Simulation summary

At the r2SCAN meta-GGA level, Cr1 Mg1 N2 [#33] shows a mean Bader basin volume (Mg) of 5.2 Å³, a mean Bader basin volume (Cr) of 8.6 Å³ and a mean Bader basin volume (N) of 16.4 Å³.

According to r²SCAN+rVV10, C15H8F3NO2 [Cc] has a mean Bader basin volume (C) of 9.7 Å³, a mean Bader basin volume (H) of 6.3 Å³, a mean Bader basin volume (O) of 16.7 Å³, a mean Bader basin volume (N) of 10.1 Å³ and a mean Bader basin volume (F) of 15.7 Å³.

At the r²SCAN+rVV10 level, Ge5Te4Se [I4/mmm] shows a mean Bader basin volume (Ge) of 19.7 Å³, a mean Bader basin volume (Te) of 31.8 Å³ and a mean Bader basin volume (Se) of 28.3 Å³.

According to r²SCAN+U, Co3 Mg2 O8 [#186] has a mean Bader basin volume (Mg) of 4.8 Å³, a mean Bader basin volume (Co) of 6.7 Å³ and a mean Bader basin volume (O) of 12.2 Å³.

At the r2SCAN meta-GGA level, Ba1 Ge2 Pd5 [#71] shows a mean Bader basin volume (Ba) of 24.4 Å³, a mean Bader basin volume (Pd) of 19.0 Å³ and a mean Bader basin volume (Ge) of 14.9 Å³.

At the r²SCAN+U level, VO2 [Pbca] shows a mean Bader basin volume (V) of 6.9 Å³ and a mean Bader basin volume (O) of 11.9 Å³.

According to r2SCAN meta-GGA, Al1 Ni2 Zr5 [#139] has a mean Bader basin volume (Zr) of 17.7 Å³, a mean Bader basin volume (Ni) of 18.4 Å³ and a mean Bader basin volume (Al) of 23.7 Å³.

According to r2SCAN meta-GGA, Ni7 Ti5 [#164] has a mean Bader basin volume (Ti) of 10.8 Å³ and a mean Bader basin volume (Ni) of 14.2 Å³.